Simulation summary

When a cobalt-for-gallium substitution in InGaZnO4 (No. 10) (Ga and Zn ordered in rows, charge -1, spin 3/2, about Cs symmetry, nucleus: In with 6 O at 2.15 to 2.22 Å, 3.6 Å from the atom with the most spin, mean of 2 alike) is calculated with PBEsol on HSE06 geometries (remark: rough, as it's sensitive to the k-mesh; the isotropic part lacks core polarization), the isotropic part of the ¹¹⁵In hyperfine interaction is 6.24 MHz and the b(¹¹⁵In) (A∥ = a + 2b) is 0.59 MHz.
When the iron interstitial in monoclinic HfO2 (No. 14) (energetically preferred configuration in each charge state) is calculated with DD-r2SCAN (remark: not checked against measurements), the (2+/+) level relative to the valence band maximum is 4.08 eV, the linear pressure coefficient of ε(+2/+1) − E_VBM is 4 meV/GPa and the pressure coefficient of the energy separation from the (+2/+1) level up to the CBM is 4 meV/GPa.
We ran r2SCAN-D4/SMD//B3LYP-D4 on Si-Si oxidation in the SiH(OH)2-SiH3 silicon cluster model by H2SO5(aq) (one-step oxidation mechanism, with 3 additional explicit waters, etchant as a preformed complex at 1 M) (remark: this method missed its lab check) and found that its reactant-complex free energy at 25 °C, referenced to the free reactants is 9.3 kJ/mol, its Gibbs energy of the transition state relative to the separated reactants (2 Si-O bonds form, Si-Si breaks, O-O breaks and 3 H transfers, 25 °C) is 60.3 kJ/mol and its Gibbs free energy of the product complex relative to the separated reactants at 25 °C is -530.5 kJ/mol.
When Mo on Ti's site in rutile TiO2 (P42/mnm) (charge -1, spin 3/2, about D2h symmetry, nucleus: Mo with 6 O at 2.05 to 2.06 Å, part of the defect and with the most spin) is calculated with HSE (remark: transition-metal guests' couplings missed their lab check; the orbital term is left out, and may be large), the smallest-magnitude principal value of the ⁹⁵Mo hyperfine tensor is 77.0 MHz, the principal value of A(⁹⁵Mo) second largest in magnitude is 77.9 MHz, the ⁹⁵Mo hyperfine A-tensor eigenvalue with the largest absolute value is 80.9 MHz and the ⁹⁵Mo Fermi-contact coupling A_FC (core-polarization part) is 15.3 MHz.
We ran r²SCAN on Ru-site Y in amorphous Ru80P20 (average over sites) (remark: this method missed its lab check; a learned potential made the glass; only 1 site gave a value; sites were chosen for an easy hop of the host's atom) and found that its difference in vacancy-mediated diffusion activation energy from Ru self-diffusion, taken as barrier difference less vacancy binding energy is -0.51 eV.
We ran transition-state theory with Eckart tunneling on ωB97M-V//ωB97X-D3(BJ) on the vapor-phase oxidative addition (OA) step Pt(CH2CHCH2)2 + N2H4 → Pt(CH2CHCH2)2(NH2)2 (remark: this method missed its lab check on rates; spin-contaminated; may be far slower at low pressure) and found that its base-10 logarithm of the high-pressure-limit probability of reaction per collision at 100 °C is -36.1, its base-10 logarithm of the high-pressure-limit probability of reaction per collision at 200 °C is -29.4, its base-10 logarithm of the high-pressure-limit probability of reaction per collision at 300 °C is -25.1 and its base-10 logarithm of the high-pressure-limit probability of reaction per collision at 400 °C is -21.9.
We ran RPBE on r2SCAN geometries on vacancy-mediated migration of platinum in TiB2 (No. 191) (substitutional on the Ti site, paired with a Ti vacancy, chemical potentials limited by the elemental phases or spontaneous vacancy formation, competing compounds neglected) (remark: the same calculation in r2SCAN missed its lab check; may not be converged with the cell's size; diffusion in real samples may be far faster) and found that its activation energy for diffusion including vacancy formation in the titanium-rich limit is 9.31 eV and its activation energy for diffusion including vacancy formation in the boron-rich limit is 6.21 eV.
When the gas-phase reaction of Ir(cod)Cp with CH3OH giving Ir(CH3O)(cod) and cyclopentadiene (cod: 1,5-cyclooctadiene) is calculated with PBE0-D3(BJ)//ωB97X-D3(BJ) (remark: the same calculation in ωB97M-V missed its lab check on activation energies; the saddle lies below the separated products), the enthalpic barrier at 298 K from infinitely separated reactants along the singlet reaction path is 101.0 kJ/mol.
We ran rev-vdW-DF2 on CH3 adsorbed at 3.4 acac nm⁻² precoverage on the Si-terminated CoSi2(111) surface (1.49 nm² cell, acac: acetylacetonate) (remark: this method missed its lab check on clean surfaces; the surface itself rearranges; the layer rearranges into a higher form than its reference, and a lower one may exist; the layer has a lower arrangement that the search missed) and found that its E_ads (negative if bound) is -2.47 eV.
We ran r²SCAN on interstitial H in amorphous SnO2 (charge +1, as a hydroxyl whose O is bonded to Sn at 2.08 Å, Sn at 2.18 Å, with the next O 1.66 Å from H) (remark: a learned potential made the glass; this method's wavenumbers just missed their lab check) and found that its harmonic vibrational frequency of the O-H stretch is 3098 1/cm, its interatomic distance of the O–H bond is 0.997 Å and its Bader net charge on hydrogen is 0.64 e.
We ran PBEsol on r2SCAN+rVV10 geometries on rutile-phase TiO2 containing 1 Y and 1 V in place of Ti atoms per 16 formula units (lowest-energy arrangement identified, zero stress, space group P1, ideal rutile cell setting with a ≤ b) (remark: this method missed its lab check; the rutile cell can't hold a distortion that may lower it) and found that its electronic contribution to the permittivity along a is 6.99, its high-frequency dielectric constant along b is 6.99 and its optical-frequency dielectric constant for E ∥ c is 8.25.
We ran r²SCAN on Bi on Si's site next to interstitial F in diamond cubic Si (Fd-3m) (in its lowest form at each charge) and found that its Ω_rel at q = 0 is 23.5 Å^3, its slope of the defect formation energy versus biaxial strain in the (001) plane (tensile positive) for charge state 0 is -180 meV/%, its dE_f/dε for uniaxial stress ∥ [110] (ε > 0 in tension, q = 0, min. over orientations) is -85 meV/% and its strain sensitivity of the defect formation energy under [110] uniaxial tensile stress, signed maximum over orientations (q = 0) is -83 meV/%.
When an O atom (bonded to 3 Ga at 1.85 to 2.33 Å) in amorphous indium-gallium oxide (1:2 In:Ga) (quenched structure 4, no defects) is calculated with HSE06 on r2SCAN geometries (remark: such values missed their lab check; a learned potential made the glass), the nuclear quadrupole coupling constant C_Q of ¹⁷O is 4.21 MHz.
When a surface Al atom (bonded to 3 N, and to C of the adsorbate; 1.8 Å below the adsorbate-free surface's top heavy atom) beside reacted ZnEt2 (split into C2H5Zn (on F) and C2H5 (on Al)) on partially F-terminated AlN(0001) (three F to every four top Al atoms) (adsorbed at an areal density of 1.00/nm²) is calculated with HSE06 ΔSCF on r2SCAN+rVV10 geometries (remark: its lab check passed, but had no case like this; the slab has an unscreened polarization field; the slab's own field lowers the top's lines by roughly 0.55 eV against the substrate's; its calibration, in a metal, may not carry over; other products may be lower), the Al 2p3/2 BE (vs. E_vac of the adsorbate-free surface, one-point calibration to experiment) is 80.56 eV.
When a chromium-for-gallium substitution in GaAs (charge 0, spin 3/2, about C3v symmetry, nucleus: As with 3 Ga at 2.44 to 2.47 Å and 1 Cr at 2.46 Å, 2.46 Å from the atom with the most spin, mean of 3 alike) is calculated with HSE, the arsenic-75 quadrupolar coupling constant C_Q is -44.8 MHz, the electric field gradient asymmetry parameter is 0.05, the Voronoi spin population of the atom is -0.145 electrons, the s contribution to the site's PAW-sphere spin magnetisation is -0.009 electrons, the p-orbital spin population in the atom's PAW sphere is -0.102 electrons and the d-orbital spin population in the atom's PAW sphere is 0.007 electrons.
When an ordered monolayer of the amine C4H11N (R-NH2 → RNH2*, R = butyl) on bare Au(111) surface (molecular coverage 3.92 nm⁻², 2 per periodic cell) is calculated with BEEF-vdW on rev-vdW-DF2 geometries (remark: not checked against measurements; without the herringbone reconstruction; not every molecule is bonded to the surface), the monolayer formation energy per molecule from the uncoated substrate and the vapor (negative values favorable) is -0.56 eV.